First-principles data

With PBEsol, we obtain for orthorhombic palladium monosilicide a density of states within about 0.2 eV of the Fermi level of 0.256 states/eV per atom. Calculations on Au1 Cu1 Ni1 Sn1 (Pmn2₁, orthorhombic) with PBE yield a density of states within about 0.2 eV of the Fermi level of 0.458 states/eV per atom. Calculations on Al3 Co2 Rh1 (P4/mmm, tetragonal) with PBE yield a density of states within about 0.2 eV of the Fermi level of 0.391 states/eV per atom, a spin polarisation near the Fermi level of 31.56 %, a largest spin moment on one atom of 0.208 μB, a Drude plasma energy (mean over directions) of 3.776 eV, a Drude plasma energy (in the basal plane) of 3.996 eV and a Drude plasma energy (along c) of 3.294 eV. With PBEsol, we obtain for HfSi4C3Ge2 (P3m1) a density of states within about 0.2 eV of the Fermi level of 0.245 states/eV per atom. With r2SCAN, we obtain for La1 P1 Pb1 (P6̄m2, hexagonal) a density of states within about 0.2 eV of the Fermi level of 0.494 states/eV per atom and a mean Fermi velocity of 5.489 10⁵ m/s. Calculations on As1 Ge2 Sn1 (Pmm2, orthorhombic) (at 4 GPa) with LDA (remark: doubtful) yield a density of states within about 0.2 eV of the Fermi level of 0.362 states/eV per atom. Calculations on Re1 W3 (P2/m, monoclinic) (+2% biaxial strain in the (001) plane) with PBEsol yield a density of states within about 0.2 eV of the Fermi level of 0.730 states/eV per atom, a mean Fermi velocity of 5.927 10⁵ m/s, an energy relative to the unstrained cell of 20.43 meV/atom and a mean in-plane stress, positive in tension of 10.66 GPa. Calculations on titanium aluminide (TiAl) (P4/nmm, tetragonal) (+3% uniaxial strain along [110]) with PBEsol yield a density of states within about 0.2 eV of the Fermi level of 0.950 states/eV per atom and a uniaxial stress, positive in tension of 2.048 GPa.